Calculated properties

compound, symmetry, case, functional, remark, result
gas-phase reaction SnH3(NHtBu) → SnH2 + tBuNH2, -, -, transition-state theory on r2SCAN-D4//PBE0-D3(BJ), not checked against measurements, log10 of the high-pressure rate constant in s⁻¹ (200 °C) -6.0; log10 of the high-pressure rate constant in s⁻¹ (300 °C) -2.6; log10 of the high-pressure rate constant in s⁻¹ (400 °C) -0.3
F interstitial in an amorphous In-Ga mixed oxide (In:Ga = 1:2 by moles of metal), -, "fluoride when the charge is -1, with F bonds of 2.11 Å to In, 2.12 Å to Ga and 2.46 Å to a second In, Fermi level at the CB minimum, μ_F taken from ½F2", HSE06, a learned potential made the glass; not checked against measurements; one site in one model, formation energy (charge -1) -3.20 eV
amorphous In-Ga-Zn oxide (In:Ga:Zn = 1:4:1), -, "Zn atom (bonded to 5 O; 2.82 Å from the defect) at interstitial H (charge +1; as a hydroxyl; nearest metals Ga at 2.3 Å, Zn at 2.5 Å, Ga at 2.5 Å, Ga at 2.5 Å and Zn at 2.8 Å)", LAK on r2SCAN geometries, such values missed their lab check; a learned potential made the glass, quadrupole coupling C_Q of ⁶⁷Zn -17.2 MHz
CrB-type ZrAl, #63, -, LAK, not checked against measurements, "product ρλ of resistivity and mean free path (constant mean free path, along a) 7.30 ×10⁻¹⁶ Ω m²; product ρλ of resistivity and mean free path (constant mean free path, along b) 22.3 ×10⁻¹⁶ Ω m²; product ρλ of resistivity and mean free path (constant mean free path, along c) 21.1 ×10⁻¹⁶ Ω m²; product ρλ of resistivity and mean free path (constant mean free path, averaged over directions) 13.1 ×10⁻¹⁶ Ω m²"
rhombohedral InGaZnO4 (R3m) with Ti substituting for 11.1% of the In (1.4×10²¹ dopants per cm³), -, "ordered uncharged dopants in a crystal with separate gallium and zinc layers, r2SCAN-optimized lattice of the undoped material, spin-orbit effects ignored", r2SCAN, not checked against measurements; its carriers are neither clearly free nor bound, mean energy of the second-lowest minority-spin Ti d level in the conduction band (above the valence band edge) 4.45 eV; bottom of the second-lowest minority-spin Ti d level in the conduction band (above the valence band edge) 4.25 eV; top of the second-lowest minority-spin Ti d level in the conduction band (above the valence band edge) 4.64 eV; filling of the second-lowest minority-spin Ti d level in the conduction band 0.0 %; share on Ti of the second-lowest minority-spin Ti d level in the conduction band 66 %
gas-phase negative ion formation via e⁻ + TeO2F → TeO2⁻ + F, -, -, PBE0-D3(BJ)//ωB97X-D3(BJ), not checked against measurements, thermochemical threshold energy at 0 K 0.24 eV
amorphous HfO2 with 6.7 OH/nm², -, "reaction [CH3S]* + HfCp(NMe2)3 → NMe2* + [CH3S]Hf(C5H5)(NMe2)2 (HfCp(NMe2)3 = (cyclopentadienyl)tris(dimethylamido)hafnium) at a full inhibitor layer of methanethiol (bound by MeSH + OH* → CH3S* + H2O; 3.3 per nm²), 1.19 nm² slab cell, gas phase at 10 Pa", transition-state theory on rev-vdW-DF2//r2SCAN+rVV10, "not checked against measurements; from a constrained structure, not a true saddle; one patch of a glass that a learned potential made; the true top may be higher; with estimated vibrations", "log10 of the net rate per site in s⁻¹, ignoring competing reactions (150 °C) -4.4; log10 of the net rate per site in s⁻¹, ignoring competing reactions (250 °C) -4.9; log10 of the net rate per site in s⁻¹, ignoring competing reactions (350 °C) -5.3"
Si2N2O, #36, "Ge(i), most stable configuration on the diffusion path", PBEsol, not checked against measurements, "relaxation volume (charge +2, Fermi level at the valence band top) -2.1 Å³; relaxation volume (charge +2, Fermi level at the conduction band bottom) 18.7 Å³"
"bare Si0.5Ge0.5(100), with buckled dimers (p(2×2))", -, "recoil ejection of Ge from the surface, kick along the outward normal to the Ge atom, which has 2 Ge-Ge and 1 Ge-Si bonds to the surface and is outermost, 1.22 nm² cell at 0 K, one trajectory after a recoil of 7.518 eV", r2SCAN molecular dynamics, -, greatest force pulling the Ge back 3.23 eV/Å; rise of the Ge at the greatest force 1.12 Å; angle of its flight from the normal (as the Ge comes clear) 52 degrees; kinetic energy of its lateral motion (as the Ge comes clear) 0.57 eV; kinetic energy of the slab (as the Ge comes clear) 0.55 eV; largest displacement in the slab (as the Ge comes clear) 0.86 Å
bare TiN(100), -, "ordered monolayer of the phosphonic acid C6H7O3P (R-PO(OH)2 → RPO3* + H2, R = phenyl), 4.48 molecules per nm², 2 per cell", r2SCAN+rVV10 on rev-vdW-DF2 geometries, this kind of calculation missed its lab check; such changes were mostly too negative, change in work function on coating 0.69 eV
single Cd atom inserted into an amorphous SiN:H network with 20 at.% H, -, "net charge 0, mean of the cells", HSE06 on r2SCAN geometries, not checked against measurements; the glass is a bond-switching model; a lower path may be missing, barrier to migrate 10 Å from its lowest site 2.69 eV
zinc blende AlP, -, "C(Al), charge state +1", PBEsol, -, distance from C to P (the 4 nearest P) 1.98 Å; stretching force constant between C and P (the 4 nearest P) 4.6 eV/Å²
the gas-phase dissociative ionization e⁻ + Hf(OH)4 → Hf(OH)3 + OH⁺ + 2 e⁻, -, -, PBE0-D3(BJ)//ωB97X-D3(BJ), not checked against measurements, thermochemical threshold energy at 0 K 18.42 eV
gas-phase reaction GeCl3(OCH2CF3) → GeCl3 + OCH2CF3, -, -, a collision-limit estimate on r2SCAN-D4//PBE0-D3(BJ), not checked against measurements, log10 of an upper bound on the high-pressure rate constant in s⁻¹ (200 °C) -16.0; log10 of an upper bound on the high-pressure rate constant in s⁻¹ (300 °C) -9.7; log10 of an upper bound on the high-pressure rate constant in s⁻¹ (400 °C) -5.2
a-InGaZnO (In:Ga:Zn = 4:2:3), -, "O atom (bonded to 4 In; 3.95 Å from the defect) at an O vacancy holding two H (charge +2; as one H on metal and a hydroxyl; the missing O was bonded to 1 In, 1 Ga and 2 Zn; nearest metals Ga at 1.8 Å, Zn at 2.1 Å, In at 2.5 Å, Zn at 2.9 Å and Zn at 3.5 Å)", HSE06 on r2SCAN geometries, such values missed their lab check; a learned potential made the glass, quadrupole coupling C_Q of ¹⁷O 2.49 MHz
oxygen vacancy occupied by one hydrogen atom in low-density amorphous InGaZnO4 (ρ = 4.75 g/cm³), -, "charge -1, H coordinated by Ga at 1.60 Å and In at 2.23 Å, nearest-neighbour O of H at 2.79 Å", r2SCAN, a learned potential made the glass; this method's wavenumbers just missed their lab check, highest harmonic wavenumber of H 1712 cm-1; Bader charge of H -0.44 e